Calculations on the reaction HF(g) → F(surface) + 1/2 H2(g) on F-adsorbed NiAl(110) (θ = 4.3 F/nm², initially adsorbate-free surface) (cell area 0.92 nm²) with r2SCAN+rVV10 (remark: this method missed its lab check; a rebuilt layer, which a real surface needn't reach) yield a mean reaction energy (from zero up to this coverage) of -1.32 eV. Calculations on gaseous Co(CO)2(NO)(NH3)⁻ (doublet, anion of: amminedicarbonyl(nitrosyl)cobalt) with ωB97X-D3(BJ) (remark: the ion is at best metastable) yield a N-Co-N angle of 85 degrees. With scalar-relativistic ωB97M-V, we obtain for a single gas-phase pair of neutral Ni and Re atoms (lowest state found, head-on (180° c.m. scattering), c.m. energies) (remark: not checked against measurements; lacks spin-orbit coupling, which matters here) a distance of closest approach (at 1 eV) of 1.826 Å, a distance of closest approach (at 3 eV) of 1.708 Å, a distance of closest approach (at 10 eV) of 1.517 Å, a distance of closest approach (at 30 eV) of 1.304 Å and a distance of closest approach (at 100 eV) of 1.065 Å. Calculations on a shorted capacitor of wurtzite Ga0.67Sc0.33N (0001) between N-ended TiN(111) electrodes (8 cation planes thick, ordered alloy with zigzag chains of the rarer cation, rock-salt TiN strained to fit the film, abrupt single-domain model) with r2SCAN+rVV10 (remark: not checked against measurements) yield an out-of-plane electric field in the film (negative if it opposes the polarization) of -3.4 MV/cm. Calculations on polar orthorhombic (Pca21) ZrO2 with Sr on 3.12% of the cation sites and compensating vacancies on 1.56% of the O sites ((111) film at +1% biaxial strain, one quasi-random Zr31SrO63 cell) with DFT (LDA) (remark: not checked against measurements) yield a mean static permittivity (at fixed strain) of 25.7, a static permittivity normal to the film (at fixed strain) of 25.6, a mean optical permittivity of 5.42, a static permittivity along the long axis a (at fixed strain) of 22.0, a static permittivity along b (at fixed strain) of 27.3 and a static permittivity along the polar axis c (at fixed strain) of 27.9. Calculations on the surface step MoO2I2* + Al* → MoO2I* + AlI* on the (110) face of molybdenum with optB88-vdW//rev-vdW-DF2 (remark: this method puts whole depositions too far uphill; a bond is so stretched that an adsorbate may be little more than its pieces) yield a reaction energy (each species adsorbed separately) of 0.11 eV. Calculations on dissociative electron ionisation of an isolated CS2 molecule giving neutral CS, S⁺ and 2 outgoing electrons with ωB97M-V//ωB97X-D3(BJ) (remark: not checked against measurements) yield a thermochemical threshold energy at 0 K of 14.97 eV. With PBEsol at r2SCAN's lattice, we obtain for a substitutional Sb dopant paired with a C interstitial defect in Si-I (charge +1, Cs symmetry, local vibrational mode: the 2nd highest of 3, mainly a stretch of Si-C) a harmonic wavenumber (64-site cell, one k-point) of 909 cm-1. With hybrid DFT (HSE06), we obtain for LuCd2 (P6/mmm, no. 191) (remark: not checked against measurements; the lattice has imaginary phonons at 295 K in one or more functionals) a Fermi surface area summed over both spins of 28.8 Å⁻², a mean Fermi velocity of 9.04 ×10⁵ m/s and a density of states at the Fermi level of 0.524 states/(eV atom). Calculations on gaseous RuO3(cyclo[NSiH2NHSiH2])(OH) with ωB97X-D3(BJ) (remark: a species has a lower, rearranged form) yield a dipole moment of 3.04 D. Calculations on the wet-etch step in which aqueous H2O2 breaks the Ge-O bond of the GeO2 cluster model GeCl3-OGeH3 while keeping its own O-O bond (microsolvated by 3 extra waters, 1 mol/L etchant, associative route) with LC-ωPBE-D3(BJ)/SMD//B3LYP-D4 (remark: this method missed its lab check) yield a Gibbs energy of the reactant complex relative to the separated reactants (25 °C) of 31.0 kJ/mol, a Gibbs energy of the first transition state relative to the separated reactants (Ge-O forms, 25 °C) of 53.5 kJ/mol, a Gibbs energy of the first intermediate relative to the separated reactants (adduct, 25 °C) of 36.8 kJ/mol, a Gibbs energy of the second transition state relative to the separated reactants (H transfer, 25 °C) of 50.7 kJ/mol, a Gibbs energy of the second intermediate relative to the separated reactants (adduct, 25 °C) of 44.0 kJ/mol and a Gibbs energy of the third transition state relative to the separated reactants (H transfer, 25 °C) of 50.0 kJ/mol. With r2SCAN+rVV10, we obtain for wurtzite AlN co-doped with Zn (12.5% of cation sites) and Ti (12.5% of cation sites) (unstressed, disorder represented by a single Al36Zn6Ti6N48 quasirandom cell) a volume per cation site of 21.54 Å³, a c/a ratio of 1.586 and a mean internal parameter u of 0.3842. With harmonic transition-state theory on optB88-vdW//rev-vdW-DF2, we obtain for the splitting of CHNH* into CH* and NH* on the CoSi2(111) surface with silicon as the outermost layer (remark: the same calculation in rev-vdW-DF2 missed its lab check on barriers) a log10 of the forward rate constant in s⁻¹ (200 °C) of -0.6, a log10 of the forward rate constant in s⁻¹ (300 °C) of 1.9, a log10 of the forward rate constant in s⁻¹ (400 °C) of 3.6 and a log10 of the backward rate constant in s⁻¹ (300 °C, per site at unit coverages) of 9.3. With HISS + transition-state theory with a kT/h prefactor, we obtain for oxygen vacancy (V_O) close to the interface between amorphous HfO2 and amorphous In3GaZn2O8 (2.9 Å into the amorphous In3GaZn2O8 from interface 1, total charge +1, reaction: H in the O vacancy → the vacancy + H on a nearby anion) (remark: one path at one site in one model; the products have a lower arrangement; not checked against measurements) a log10 of the zero-point-corrected reverse rate per second (at 125 °C) of 3.7 and a log10 of the zero-point-corrected reverse rate per second (at 400 °C) of 7.7. With DD-RSH-CAM, we obtain for interstitial Cr in wurtzite CdS (P63mc) a distance from the Cr atom to its nearest neighbour, S (charge +2) of 2.56 Å and a distance from the Cr atom to its nearest neighbour, S (charge +1) of 2.57 Å. With HSE06-D3//r2SCAN+rVV10, we obtain for hexafluorobutadiene adsorbed on Si0.5Ge0.5(100)-(2×1), with one H on each dimer atom (adsorbed as the whole molecule, 0.82 per square nanometre) (remark: not checked against measurements; one random arrangement of the alloy; at best metastable, as a reacted form is lower in r2SCAN+rVV10) an adsorption energy (negative if bound) of -0.32 eV. Calculations on C atoms randomly occupying interstitial sites in Co (P63/mmc, no. 194) (6.2 per 100 host sites, ferromagnetic initial configuration, static lattice, directionally averaged, two-current model) with r2SCAN + Kubo-Greenwood on PBEsol geometries (remark: not checked against measurements; spin mixing could raise it; functionals differ widely on it; this functional tends to overestimate metals' moments) yield a residual resistivity of 39.8 μΩ cm and a residual resistivity per defect concentration of 6.4 μΩ cm per % of sites. Calculations on an O atom (bonded to 2 In and 1 Zn; 3.00 Å from the defect) at interstitial H (charge -1; as H on metal; nearest metals Zn at 1.7 Å, In at 2.0 Å, Zn at 2.4 Å, Ga at 3.2 Å and In at 3.2 Å) in amorphous indium gallium zinc oxide with an atomic ratio of In:Ga:Zn = 4:2:3 with DFT (r2SCAN) (remark: such values missed their lab check; a learned potential made the glass; usually not the lowest form at this charge) yield a quadrupole coupling C_Q of ¹⁷O of 5.51 MHz and a field-gradient asymmetry η of 0.27. Calculations on the first transition state in the aqueous cleavage of the Al-O bond of AlF2(H2O)-OAl(OH)2(H2O) (a cluster model of Al2O3) by HF with H3O⁺ (3 further explicit waters, etchant at 1 mol/L, its parts already together, a path on which the metal first binds the new group; at this point: Al-F forms) with ωB97M-V/SMD//B3LYP-D4 yield a Al-O Wiberg bond order (bond to the leaving group) of 0.45, an intrinsic atomic orbital charge on the central Al of 1.65 e, an intrinsic atomic orbital charge on the leaving O of -0.89 e and a Al-F Wiberg bond order (forming bond) of 0.11. Calculations on amorphous Cu50Ta50 with one added Cu atom (inserted into the largest voids, then relaxed, average over sites) with RPBE on r2SCAN geometries (remark: not checked against measurements; a learned potential made the glass) yield a solution energy (against bulk Cu) of 0.56 eV and a solution energy at the easiest hop's saddle (against bulk Cu) of 1.37 eV. Calculations on acid hydrolysis of the Si–N bond in the silicon nitride cluster model Si(NHSiH3)2(NH2)-NH2 by H3O⁺ in aqueous solution (microsolvated by 3 extra waters, 1 mol/L etchant, associative route) with B3LYP-D4/C-PCM (remark: this method missed its lab check; the vibrations don't confirm a saddle; ωB97M-V's Si-N barriers are far below those from measured etch rates) yield a Gibbs energy rise at 25 °C (between the two points that set ωB97M-V's barrier) of 29.9 kJ/mol. With harmonic transition-state theory on RPBE//rev-vdW-DF2, we obtain for the reaction C2H6* → 2 CH3* on Ru(10-11) (remark: only an estimate, as no saddle converged; the reactant is unbound in this method, so this means little) a log10 of the forward rate constant in s⁻¹ (200 °C) of -7.2, a log10 of the forward rate constant in s⁻¹ (300 °C) of -3.6 and a log10 of the forward rate constant in s⁻¹ (400 °C) of -1.2. Calculations on the reaction GeCl4(g) → GeCl3* + Cl* (dissociative adsorption) at two bonded surface atoms (bare Ge and bare Ge) on otherwise H-covered Ge(110) (1.36 nm² cell) with RPBE//r2SCAN+rVV10 (remark: not checked against measurements) yield an adsorption energy before reaction (negative if bound) of 0.25 eV and a reaction energy (from the separated reactants to the product) of -0.94 eV. With ωB97M-V//ωB97X-D3(BJ), we obtain for the gas-phase dissociation SiMe2(OMe)⁻ → SiMe2⁻ + OCH3 (remark: not checked against measurements) a dissociation energy at 0 K of 4.30 eV.